DFT results

Fm3̄m aluminum(111)/Pnma IrGe(001) junction, coincidence cell 4 by r²SCAN+rVV10 → work of separation 2.67 J/m², shortest distance across 2.51 Å, contact potential -0.682 eV
vertical bismuth telluride/bismuth selenide heterostructure of monolayers by HSE06 with r²SCAN's spin-orbit shift → calculated lower sheet's gap 0.915 eV
Fm3̄m titanium nitride (100)/Pbam lead zirconate (001) junction by r²SCAN+rVV10 (remark: this method failed a lab check: work of separation) → work of separation 2.45 J/m²
tetragonal BaO₂ by TASK → calculated excess of the least direct gap over the band gap in TASK 0.00 eV
I4₁/amd indium sulfide (001) deposited on F4̄3m aluminum phosphide (100) by r²SCAN+rVV10 with HSE06 band edges → valence offset (film less substrate) 0.175 eV, conduction offset (film less substrate) -0.159 eV
F-43m ZnTe(100) on I-4 ZnAl2Te4(100) by r²SCAN+rVV10 with HSE06 band edges → valence offset (film less substrate) 0.267 eV, conduction offset (film less substrate) 0.105 eV
Pm3̄m AuZn(110)/Pnma yttrium fluoride (010) junction by r²SCAN+rVV10 (remark: this method failed a lab check: work of separation) → work of separation 0.485 J/m²
R3̄m KSmS₂(0001)/R3̄c alumina(0001) junction by r²SCAN+rVV10 → work of separation 0.714 J/m², shortest distance across 2.48 Å, interface dipole -2.36 eV
film of gallium(010) on hafnium oxide (110) (polar orthorhombic hafnia type) by r²SCAN+rVV10 with HSE06 band edges → electron barrier 2.21 eV
film of copper(111) on zircon-structured yttrium phosphate (100) by r²SCAN+rVV10 → spacing 2.02 Å
P6₃/mmc AuSn(101̄0) on an Ibam silicon diselenide (010) substrate, coincidence cell 3 by r²SCAN+rVV10 with HSE06 band edges (remark: this method failed a lab check: a barrier's change between two metals on one substrate) → electron barrier 0.481 eV, hole barrier 2.18 eV
Pbam Ti₉Se₂(010) on a R3̄m RbLaSe₂(101̄1) substrate by r²SCAN+rVV10 with HSE06 band edges (remark: this method failed a lab check: a barrier's change between two metals on one substrate) → electron barrier 0.255 eV, hole barrier 2.62 eV
Cmcm zirconium disilicide (001) on an I4₁/amd hafnium silicate (110) substrate by r²SCAN+rVV10 with HSE06 band edges (remark: this method failed a lab check: a barrier's change between two metals on one substrate) → electron barrier 1.93 eV, hole barrier 5.36 eV
Cmcm vanadium monoboride (111) on a Fm3̄m calcium fluoride (111) substrate by r²SCAN+rVV10 with HSE06 band edges (remark: this method failed a lab check: a barrier's change between two metals on one substrate) → electron barrier 3.13 eV, hole barrier 6.37 eV
Fm3̄m sodium chloride (100)/P6₃/mmc copper aluminum oxide (101̄0) junction by r²SCAN+rVV10 → work of separation 0.288 J/m², shortest distance across 2.71 Å, interface dipole -0.677 eV
P-4m2 AlInP2(100) [zincblende (110)] on C2/c Nb2O5(100) by r²SCAN+rVV10 → work of separation 0.828 J/m², shortest distance across 1.71 Å, interface dipole -0.182 eV
film of indium(101) on β-YF3-structured yttrium fluoride (111) by r²SCAN+rVV10 with HSE06 band edges → electron barrier 3.79 eV
F-43m ZnS(110) on Ibam SiSe2(110) by r²SCAN+rVV10 → work of separation 0.269 J/m², shortest distance across 2.78 Å, interface dipole 0.556 eV
Pnma calcium scandate (001) deposited on I4/mmm Ca₄As₂O(001), coincidence cell 2 by r²SCAN+rVV10 with HSE06 band edges → valence offset (film less substrate) -3.80 eV, conduction offset (film less substrate) -0.463 eV
Pnnm ruthenium diphosphide (010)/I4̄2d copper indium sulfide (103) junction by r²SCAN+rVV10 → work of separation 1.16 J/m², shortest distance across 2.18 Å, interface dipole -0.301 eV
P4̄m2 InGaP₂(001) [zincblende (100)] deposited on P6₃/mmc copper scandium oxide (112̄0) by r²SCAN+rVV10 with HSE06 band edges → valence offset (film less substrate) 1.18 eV, conduction offset (film less substrate) -0.692 eV
Cmc21 Rb2S3(100) on Fd-3m Si(110), fit 4 by r²SCAN+rVV10 with HSE06 band edges → valence offset (film less substrate) -0.151 eV, conduction offset (film less substrate) 1.13 eV
Pnma molybdenum trioxide (100) deposited on P4mm barium titanate (110) by r²SCAN+rVV10 with HSE06 band edges → valence offset (film less substrate) -2.35 eV, conduction offset (film less substrate) -2.43 eV
R-3m YOF(0001) on C2/c LaNbO4(110) by r²SCAN+rVV10 with HSE06 band edges → valence offset (film less substrate) -0.757 eV, conduction offset (film less substrate) 0.641 eV